First-principles data

* α-cristobalite SiO₂(101) slab bearing 4.9 single silanols (≡Si-OH) per square nanometer of surface, band of the bend of OH bonded to Hf (mixed with the torsion of OH bonded to Si; one mode per cell) at the reacting site after the step Hf-O-H* + ZrCl4 → Hf-O-ZrCl3* + HCl (earlier: HfCl4 binds at O-H and loses Cl as HCl, then H2O replaces the grafted group's Cl with OH, releasing HCl (three times)), in-plane cell area of 1.6 nm²: DFT-PBEsol (remark: such values missed their lab check in r2SCAN+rVV10; the product may have lower forms) harmonic frequency 490 1/cm